Computed values

Al(CH$_{3}$CH(CH$_{2}$)CH$_{3}$)3* → Al(CH$_{3}$CH(CH$_{2}$)CH$_{3}$)2* + CH$_{3}$CH(CH$_{2}$)CH$_{3}$* step on RuAl(100), Al-terminated, with a preadsorbed Cl layer of 3.7 atoms nm⁻², simulation cell of 1.61 nm² in the surface plane by rev-vdW-DF2 -> Al-C distance in the transition state (breaking bond) 3.79 Å, magnitude of the transition state's imaginary frequency (rigid slab) 63 cm-1, net Bader charge on the adsorbate in the transition state -0.52 e, zero-point correction to the forward barrier -0.02 eV
the reaction Al(C2H5)3I* → Al(C2H5)2I* + C2H5* on Al-terminated D023-ZrAl3(110) by rev-vdW-DF2 (remark: an earlier saddle may be higher; a reactant or product has no intact minimum) -> Al-C distance in the transition state (breaking bond) 3.18 Å, magnitude of the transition state's imaginary frequency (rigid slab) 30 cm-1, net Bader charge on the adsorbate in the transition state -0.82 e, zero-point correction to the forward barrier 0.02 eV
loss of CH$_{3}$* from Al(CH$_{3}$)* to leave Al* on the Rh(100) facet by rev-vdW-DF2 -> Al-C distance in the transition state (breaking bond) 2.85 Å, magnitude of the transition state's imaginary frequency (rigid slab) 78 cm-1, net Bader charge on the adsorbate in the transition state 1.21 e, zero-point correction to the forward barrier -0.03 eV
reaction Al(C2H5)(dmap)* → Al(dmap)* + C2H5* on Al-terminated Ni2Al3(10-11), dmap: 1-dimethylamino-2-propoxide by rev-vdW-DF2 -> Al-C distance in the transition state (breaking bond) 2.77 Å, magnitude of the transition state's imaginary frequency (rigid slab) 74 cm-1, net Bader charge on the adsorbate in the transition state -0.95 e, zero-point correction to the forward barrier -0.04 eV